Simulation summary

tetragonal VLaO₄ (I4₁/amd, No. 141), ε_[100] = -1%, uniaxial; r2SCAN; energy relative to the unstrained cell: 0.974 meV/atom; uniaxial stress, positive in tension: -1.813 GPa
AgInGa5 (P4/mmm), +1.2% biaxial strain in the (110) plane; r2SCAN (remark: doubtful); energy relative to the unstrained cell: -1.050 meV/atom
La4Rh2Cu3Au (Cm), +1% biaxial strain in the (001) plane; PET-MAD-S 1.6 (machine-learned potential); energy relative to the unstrained cell: 0.938 meV/atom; mean in-plane stress, positive in tension: 0.633 GPa
Al₂Ca₂Te₅ (P3̄m1, No. 164), (0001) plane strained biaxially by +1.6%, remaining dimensions unchanged; r²SCAN+D3(BJ); energy relative to the unstrained cell: 4.078 meV/atom; mean in-plane stress, positive in tension: 1.246 GPa
Ag₆AsPO₈ (R3, No. 146), -4.5% (101̄0) biaxial strain; HSE06 (remark: doubtful); energy relative to the unstrained cell: 10.79 meV/atom; mean in-plane stress, positive in tension: -2.154 GPa
SnCdSeTe, freestanding sheet, biaxial strain ε∥ = +2%; PBEsol; energy relative to the unstrained cell: 4.030 meV/atom; mean in-plane stress, positive in tension: 0.920 N/m
CdZnFr₂As₂ (P6̄m2, No. 187), +1.5% (0001) biaxial strain; r²SCAN+D4+SOC; energy relative to the unstrained cell: 4.454 meV/atom; mean in-plane stress, positive in tension: 1.371 GPa
TiCoScSi₂ (C2/m, No. 12), +3% (100) biaxial strain; PET-OMat-S (machine-learned potential); energy relative to the unstrained cell: 20.16 meV/atom; mean in-plane stress, positive in tension: 6.851 GPa
Ag₂CaLi₂P₂ (R3̄m, No. 166), -0.8% (101̄0) biaxial strain; PET-MAD-S 1.6 (machine-learned potential); energy relative to the unstrained cell: 0.818 meV/atom; mean in-plane stress, positive in tension: -0.920 GPa
SnPt₄Zr₄GeSi₂ (Pm, No. 6), ε_[001] = -2.4%, uniaxial; PET-OMAD-S (machine-learned potential); energy relative to the unstrained cell: 5.871 meV/atom; uniaxial stress, positive in tension: -4.054 GPa
BaF₂ (P4/nmm, No. 129), ε_[110] = -1%, uniaxial; PBEsol; energy relative to the unstrained cell: 0.227 meV/atom; uniaxial stress, positive in tension: -0.418 GPa
Cu₄CdCaO₆ (Pmm2, No. 25), -0.5% (001) biaxial strain; PET-MAD-S 1.6 (machine-learned potential); energy relative to the unstrained cell: 0.377 meV/atom; mean in-plane stress, positive in tension: -1.005 GPa